Calculated properties

## WTaCsO6 in P41
r²SCAN results
average volume per atom: 15.6 Å^3/atom

## barium magnesium fluoride in Cmc21
r²SCAN results
magnetization M: 0.00 Bohr magnetons per atom

## RbLiTiO3 in Cmcm
GGA-PBEsol results
mass density: 4.00 g/cm3

## TlPtCsP2 in Cmcm
r2SCAN+rVV10 results
min ω_opt(Γ): -17 cm⁻¹
frequency of the highest optical mode at the Γ point (LO–TO splitting included): 503 cm⁻¹

## Na2Cd(CO3)2 in R-3
HSE06+D3 results
magnetization M: 0.00 Bohr magnetons per atom

## CdBi4Te7 in P-3m1
r2SCAN+rVV10 results
magnetization M: 0.00 Bohr magnetons per atom

## Ge2Se3Cl2 in Amm2
rev-vdW-DF2 results
calculated E_g^dir: 0.77 eV

## YMg3Al5Si3N12 in P1
r2SCAN, of the electrons alone, at long wavelengths results
refractive index n: 2.094
optical anisotropy Δn: 0.034

## BaRa in Pm-3m
GGA-PBE results
ΔE_f: 0.01 eV atom⁻¹

## LiAlF4 in Cmmm
r2SCAN+rVV10 results
remark: without LO-TO splitting
ω_max(Γ): 704 cm⁻¹

## KNaN6 in P4/mcc
r²SCAN results
average volume per atom: 14.3 Å^3/atom

## Zr5NiPb3 in P63/mcm
a learned potential, at 300 K with vibrations, on a structure that the potential relaxed and DFT didn't results
MLIP atomic volume at 300 K with phonon contributions: 21.38 Å^3/atom

## Hg2CaO2 in R-3m
r2SCAN+rVV10 results
ΔE_f: -1.53 eV atom⁻¹

## Li5NaSb2 in R-3m
r²SCAN results
magnetization M: 0.00 Bohr magnetons per atom

## La2GeI2 in P-3m1
HSE results
calculated E_g^dir: 0.74 eV

## ThBiSb in I4/mmm
r2SCAN+rVV10 results
mass density: 10.11 g/cm3
energy relative to competing phases: 28 meV atom⁻¹
cohesive energy: 4.71 eV atom⁻¹
D(E_F): 0.30 per eV per atom

## TlPt5As in P4/mmm
r²SCAN results
average volume per atom: 16.8 Å^3/atom

## Sc2W3Si4 in P21/c
a learned potential, Reuss's bound at 300 K, on a structure that the potential relaxed and DFT didn't results
Reuss bulk modulus at 300 K from a machine-learning interatomic potential: 185.7 GPa

## Zn2CaSi2 in I4/mmm
PBEsol, quasi-harmonic to first order results
orientationally averaged linear TEC α at T = 300 K (GGA-PBEsol): 16.1 ppm/°C
average linear thermal expansion coefficient from 300 to 1000 K calculated with PBEsol: 17.1 ppm/°C
thermodynamic Gruneisen parameter γ_th from PBEsol at T = 300 K: 1.65
PBEsol temperature derivative of pressure at constant volume at 300 K: 3.59 MPa/K

## NaGeN in P63mc
HSE results
calculated band gap: 2.48 eV

## vacancy-ordered double perovskite rubidium hexabromostannate
r2SCAN+rVV10 results
calculated band gap: 1.54 eV

## Be2Pt in I4/mmm
GGA-PBEsol results
average volume per atom: 10.3 Å^3/atom

## Cd2BF4As in I-42d
r2SCAN+rVV10 results
average volume per atom: 20.3 Å^3/atom

## NbO(PO4) in P4/n
r²SCAN results
calculated E_g^dir: 4.03 eV